* NiGe₂ [Cmce]: r²SCAN u_rms(Ni) along a at 298 K 0.079 Å, root-mean-square displacement of nickel atoms along b at 298 K 0.089 Å, Ni c-axis RMS displacement at 298 K 0.088 Å, u_rms(Ge) along a at 298 K 0.086 Å, root-mean-square displacement of germanium atoms along b at 298 K 0.081 Å, Ge c-axis RMS displacement at 298 K 0.081 Å
* Co₂Si(P₂O₇)₂ [C2/c]: r2SCAN+U u_rms(Co) along a at 298 K 0.080 Å, root-mean-square displacement of cobalt atoms along b at 298 K 0.080 Å, Co c-axis RMS displacement at 298 K 0.092 Å, u_rms(Si) along a at 298 K 0.062 Å, root-mean-square displacement of silicon atoms along b at 298 K 0.074 Å, Si c-axis RMS displacement at 298 K 0.065 Å
* AgAuF4 [Fddd]: r²SCAN u_rms(F) along a at 298 K 0.134 Å, root-mean-square displacement of fluorine atoms along b at 298 K 0.162 Å, F c-axis RMS displacement at 298 K 0.153 Å
* double perovskite Sr₂TmSbO₆: r²SCAN u_rms(Sb) along a at 298 K 0.051 Å, root-mean-square displacement of antimony atoms along b at 298 K 0.051 Å, Sb c-axis RMS displacement at 298 K 0.050 Å, u_rms(O) along a at 298 K 0.086 Å, root-mean-square displacement of oxygen atoms along b at 298 K 0.090 Å, O c-axis RMS displacement at 298 K 0.087 Å
* Cu₂ZnSiTe₂S₂ [Fmm2]: r²SCAN u_rms(Si) along a at 298 K 0.096 Å, root-mean-square displacement of silicon atoms along b at 298 K 0.088 Å, Si c-axis RMS displacement at 298 K 0.090 Å, u_rms(Te) along a at 298 K 0.104 Å, root-mean-square displacement of tellurium atoms along b at 298 K 0.091 Å, Te c-axis RMS displacement at 298 K 0.095 Å
* CaLaAsSe [R3m]: r2SCAN+rVV10 Ca c-axis RMS displacement at 298 K 0.091 Å, rms displacement of Ca perpendicular to c at 298 K 0.098 Å, La c-axis RMS displacement at 298 K 0.088 Å, rms displacement of La perpendicular to c at 298 K 0.081 Å, As c-axis RMS displacement at 298 K 0.089 Å, rms displacement of As perpendicular to c at 298 K 0.084 Å
* Li6Pb2O7 [P-1]: r²SCAN u_rms(Li) along a at 298 K 0.129 Å, root-mean-square displacement of lithium atoms along b at 298 K 0.137 Å, Li c-axis RMS displacement at 298 K 0.115 Å, u_rms(Pb) along a at 298 K 0.081 Å, root-mean-square displacement of lead atoms along b at 298 K 0.068 Å, Pb c-axis RMS displacement at 298 K 0.077 Å
* Cs₂Mo₃O₁₀ [C2/c]: r²SCAN u_rms(O) along a at 298 K 0.174 Å, root-mean-square displacement of oxygen atoms along b at 298 K 0.212 Å, O c-axis RMS displacement at 298 K 0.169 Å
* MnRhP [P6̄2m]: r²SCAN Mn c-axis RMS displacement at 298 K 0.074 Å, rms displacement of Mn perpendicular to c at 298 K 0.087 Å, Rh c-axis RMS displacement at 298 K 0.082 Å, rms displacement of Rh perpendicular to c at 298 K 0.066 Å, P c-axis RMS displacement at 298 K 0.074 Å, rms displacement of P perpendicular to c at 298 K 0.069 Å
* PrBi₂O₄Cl [P4/mmm]: r²SCAN Cl c-axis RMS displacement at 298 K 0.142 Å, rms displacement of Cl perpendicular to c at 298 K 0.147 Å
* SrPtIrO₆ [P312]: r²SCAN O c-axis RMS displacement at 298 K 0.106 Å, rms displacement of O perpendicular to c at 298 K 0.088 Å
* Ta₂Co [I4/mcm]: r²SCAN Ta c-axis RMS displacement at 298 K 0.060 Å, rms displacement of Ta perpendicular to c at 298 K 0.065 Å, Co c-axis RMS displacement at 298 K 0.056 Å, rms displacement of Co perpendicular to c at 298 K 0.067 Å